Relaxed structures from a DFT study of Zn on Al's site next to Zr on Al's site in AlN (P63mc)

They can include metastable forms, forms that only their symmetry keeps from distorting, and reference structures, such as a clean host or a free molecule. Many lattices were held, and may come from another functional. Learned potentials proposed many of the starting structures, and made any amorphous part.

A supercell with the defect (78 Al, 80 N, 1 Zn and 1 Zr atoms, charge -1, net moment 1 μB), relaxed in HSE06:
160
Lattice="-12.4285 0 0 6.2142 -5.3817 9.9579 -1.5536 13.4542 0" pbc="T T T"
Al -10.869 4.478 0.001
Al -1.559 4.488 0
Al -12.419 7.162 0.004
Al -9.317 7.166 0.002
Al -3.124 7.156 0
Al -6.227 12.557 0
N -1.779 -0.779 1.833
N -1.57 9.598 1.83
N -7.722 -0.894 1.9
N -4.701 -0.891 1.897
N -9.284 1.847 1.904
N -6.215 1.8 1.898
N -3.135 1.836 1.897
N -0.004 1.79 1.91
N -10.866 4.473 1.906
N -7.755 4.504 1.9
N -4.678 4.483 1.898
N -1.557 4.48 1.901
N -3.139 7.118 1.899
N 0.024 7.124 1.902
N -9.319 7.168 1.905
N -6.218 7.179 1.899
N -10.882 9.861 1.911
N -7.771 9.861 1.906
N -4.661 9.867 1.901
N -10.644 -0.759 2
Zr -1.483 11.695 2.199
Al -7.763 0.897 2.483
Al -4.665 0.902 2.482
Al -1.595 0.937 2.496
Al -10.828 0.979 2.52
Al -9.299 3.612 2.496
Al -6.22 3.586 2.49
Al -3.121 3.607 2.488
Al -0.003 3.589 2.488
Al -10.861 6.259 2.498
Al -7.762 6.286 2.497
Al -4.685 6.262 2.496
Al -1.556 6.271 2.483
Al -3.135 8.9 2.491
Al 0.01 8.91 2.496
Al -9.324 8.961 2.493
Al -6.217 8.967 2.492
Al -10.79 11.659 2.522
Al -7.765 11.657 2.496
Al -4.722 11.672 2.496
N -9.289 -1.801 4.42
N -6.206 -1.794 4.395
N -3.11 -1.791 4.391
N -7.764 0.896 4.39
N -4.66 0.899 4.388
N -1.559 0.911 4.395
N 1.564 0.932 4.419
N -9.31 3.6 4.401
N -6.219 3.589 4.393
N -3.11 3.594 4.388
N -0.003 3.594 4.389
N -7.764 6.283 4.397
N -4.671 6.278 4.397
N -1.555 6.277 4.384
N 1.561 6.276 4.4
N -9.319 8.962 4.394
N -6.212 8.967 4.393
N -3.109 8.963 4.385
N 0.006 8.958 4.393
N 0.007 -1.791 4.46
Al -7.753 -0.895 4.996
Al -4.657 -0.896 4.986
Al -1.541 -0.893 4.971
Al 1.562 -0.892 4.965
Al -9.308 1.803 4.989
Al -6.213 1.792 4.977
Al -3.111 1.799 4.982
Al -0.002 1.799 4.985
Al -7.762 4.496 4.999
Al -4.663 4.484 4.979
Al -1.557 4.486 4.979
Al 1.554 4.482 4.979
Al -9.315 7.172 4.996
Al -6.218 7.177 5.006
Al -3.108 7.174 4.977
Al -0.002 7.17 4.979
Al -7.766 9.867 4.977
Al -4.654 9.869 4.975
Al -1.547 9.872 4.971
Al 1.554 9.862 4.985
N -6.218 -3.58 6.864
N -3.096 -3.583 6.864
N 0.001 -3.599 6.882
N 3.103 -3.59 6.881
N -7.76 -0.893 6.891
N -4.659 -0.898 6.883
N -1.559 -0.889 6.88
N 1.564 -0.891 6.878
N -6.212 1.787 6.875
N -3.11 1.795 6.881
N -0.003 1.798 6.884
N 3.115 1.791 6.882
N -7.766 4.489 6.902
N -4.658 4.475 6.863
N -1.557 4.484 6.879
N 1.548 4.479 6.872
N -9.318 7.172 6.899
N -6.222 7.173 6.908
N -3.102 7.178 6.863
N -0.004 7.173 6.872
Al 0.002 -1.794 7.441
Al -6.21 -1.795 7.479
Al -3.101 -1.793 7.47
Al 3.108 -1.791 7.463
Al -7.764 0.899 7.476
Al -4.658 0.894 7.471
Al -1.555 0.898 7.469
Al 1.553 0.896 7.461
Al -6.203 3.582 7.461
Al -3.11 3.588 7.476
Al -0.005 3.589 7.472
Al 3.098 3.582 7.463
Al -7.772 6.277 7.549
Al -4.646 6.27 7.473
Al -1.558 6.28 7.469
Al 1.543 6.274 7.459
Al -6.21 8.99 7.474
Al -3.108 8.966 7.468
Al -0.002 8.967 7.468
Al 3.11 8.98 7.461
N 4.655 -4.454 9.349
N -4.654 -4.336 9.322
N 3.07 3.55 9.346
N -6.193 3.563 9.348
N -4.539 6.207 9.32
N 1.511 6.269 9.342
N -1.553 -4.485 9.37
N 1.554 -4.483 9.37
N -6.223 -1.774 9.377
N -3.09 -1.769 9.368
N 0 -1.796 9.355
N 3.102 -1.784 9.365
N -4.654 0.889 9.369
N -1.549 0.9 9.369
N 1.541 0.888 9.362
N 4.658 0.901 9.375
N -3.099 3.566 9.375
N -0.006 3.587 9.371
N -1.541 6.275 9.362
N 4.548 6.211 9.465
Al 4.65 4.392 9.922
Zn -6.143 7.22 9.915
Al 3.028 7.212 9.923
Al -6.208 -3.58 9.957
Al -3.103 -3.566 9.956
Al -0.003 -3.587 9.952
Al 3.102 -3.574 9.956
Al -1.543 -0.89 9.952
Al 1.544 -0.9 9.95
Al -0.001 1.796 9.955
Al -4.654 4.484 9.956
Al -1.559 4.486 9.957
Al 1.549 4.485 9.951
Al -3.097 7.166 9.954
